Simulation summary

crystal; symmetry; lab value; theory; result
AuAlTe2; Ibam, no. 72; -; r2SCAN+D4, averaged at 300 K; average hole effective mass 0.40 m_0
LiCuSnSe3; Cm, no. 8; -; a calculation of effective masses (r2SCAN on HSE06's structure, without spin-orbit coupling); "average hole effective mass 0.76 m_0; conduction-band density of states effective mass 0.15 m_0; electron effective mass in the lightest direction 0.12 m_0; maximum directional electron effective mass 0.27 m_0; energy of the next band above the CBM at the same k-point, relative to the CBM 2.16 eV; hole DOS mass 2.45 m_0"
Sn3O4; P2_1/c, no. 14; -; a calculation of effective masses (r2SCAN on HSE06's structure, without spin-orbit coupling); "average hole effective mass 1.43 m_0; conduction-band density of states effective mass 1.10 m_0; electron effective mass in the lightest direction 0.29 m_0; maximum directional electron effective mass 2.55 m_0; energy of the next band above the CBM at the same k-point, relative to the CBM 0.70 eV; hole DOS mass 3.43 m_0"
Cr2S3; R-3c, no. 167; -; r2SCAN+rVV10, averaged at 300 K; average hole effective mass 0.92 m_0
InGa11B4O24; Pm, no. 6; -; r2SCAN, averaged at 300 K; average hole effective mass 4.52 m_0
CsLaCdTe3; Cmcm; -; r2SCAN+rVV10, averaged at 300 K; average hole effective mass 0.72 m_0
CdP4; P2_1/c, no. 14; -; r2SCAN, averaged at 300 K; average hole effective mass 0.27 m_0
Mo2SBr2; Cmcm, no. 63; -; r2SCAN+rVV10, averaged at 300 K; average hole effective mass 0.67 m_0
KSn2Br5; I4/mcm, no. 140; -; r2SCAN, averaged at 300 K; average hole effective mass 2.07 m_0
Tl2FeGaS4; C2; -; r2SCAN+rVV10, averaged at 300 K; average hole effective mass 1.29 m_0
LiYS2; P3m1, no. 156; -; r2SCAN, averaged at 300 K; average hole effective mass 0.97 m_0
chalcopyrite ZnSiP2; I-42d, no. 122; hole mass 0.4 m_e (300 K, Hall effect); r2SCAN, averaged at 300 K; average hole effective mass 0.46 m_0
Sr3Sc2O5I2; Cmcm, no. 63; -; r2SCAN, without spin-orbit coupling, averaged at 300 K; average hole effective mass 1.23 m_0
BaTi2SnO6; R3m, no. 160; -; r2SCAN+rVV10, averaged at 300 K; average hole effective mass 1.07 m_0
AgCuI2; Pccm; -; r2SCAN, averaged at 300 K; average hole effective mass 1.11 m_0
Ge2P2Se6; R-3, no. 148; -; r2SCAN+rVV10, averaged at 300 K; average hole effective mass 0.77 m_0
BiSI; P3m1; -; r2SCAN+rVV10, averaged at 300 K; average hole effective mass 1.01 m_0
CsLuS2; P63/mmc; -; a calculation of effective masses (r2SCAN on HSE06's structure, without spin-orbit coupling); "average hole effective mass 1.23 m_0; conduction-band density of states effective mass 1.13 m_0; electron effective mass in the lightest direction 0.45 m_0; maximum directional electron effective mass 0.54 m_0; energy of the next band above the CBM at the same k-point, relative to the CBM 0.67 eV; hole DOS mass 4.05 m_0"
BiICl2; Pnma; -; r2SCAN+D3, averaged at 300 K; average hole effective mass 1.66 m_0
CaZrGeO5; P-1, no. 2; -; r2SCAN, averaged at 300 K; average hole effective mass 1.84 m_0
Hg2As3Br; C2/c; -; a calculation of effective masses (r2SCAN on HSE06's structure, without spin-orbit coupling); "average hole effective mass 0.81 m_0; conduction-band density of states effective mass 0.79 m_0; electron effective mass in the lightest direction 0.27 m_0; maximum directional electron effective mass 0.46 m_0; energy of the next band above the CBM at the same k-point, relative to the CBM 1.27 eV; hole DOS mass 1.80 m_0"
Tl17O7Br3; P63/mmc; -; r2SCAN+rVV10, averaged at 300 K; average hole effective mass 0.82 m_0
NaCuZrSe3; Pnma; -; a calculation of effective masses (r2SCAN on HSE06's structure, without spin-orbit coupling); "average hole effective mass 0.92 m_0; conduction-band density of states effective mass 2.56 m_0; electron effective mass in the lightest direction 0.37 m_0; maximum directional electron effective mass 9.58 m_0; energy of the next band above the CBM at the same k-point, relative to the CBM 0.17 eV; hole DOS mass 2.26 m_0"
CuGa5Se8; P-42m, no. 111; -; r2SCAN, averaged at 300 K; average hole effective mass 1.36 m_0
Ac2ZnO4; I4/mmm, no. 139; -; r2SCAN, averaged at 300 K; average hole effective mass 0.71 m_0
CaCdGe2N4; I-4, no. 82; -; r2SCAN, averaged at 300 K; average hole effective mass 2.08 m_0
sulvanite-type Cu3TaSe4; -; -; r2SCAN, averaged at 300 K; average hole effective mass 0.83 m_0
CuZrTaS5; P2_1/m, no. 11; -; r2SCAN+rVV10, averaged at 300 K; average hole effective mass 1.32 m_0
SiTeS; Cc, no. 9; -; r2SCAN+rVV10, averaged at 300 K; average hole effective mass 0.69 m_0
NiCr2Se3S; Cm, no. 8; -; r2SCAN, averaged at 300 K; average hole effective mass 0.80 m_0
BaSrSeS; R3m, no. 160; -; a calculation of effective masses (r2SCAN on HSE06's structure, without spin-orbit coupling); "average hole effective mass 0.98 m_0; conduction-band density of states effective mass 1.05 m_0; electron effective mass in the lightest direction 0.43 m_0; maximum directional electron effective mass 0.44 m_0; energy of the next band above the CBM at the same k-point, relative to the CBM 3.08 eV; hole DOS mass 1.80 m_0"
Tl2WO4; P-3m1, no. 164; -; a calculation of effective masses (r2SCAN on HSE06's structure, without spin-orbit coupling); "average hole effective mass 2.49 m_0; conduction-band density of states effective mass 3.56 m_0; electron effective mass in the lightest direction 1.01 m_0; maximum directional electron effective mass 1.45 m_0; energy of the next band above the CBM at the same k-point, relative to the CBM 0.39 eV; hole DOS mass 6.93 m_0"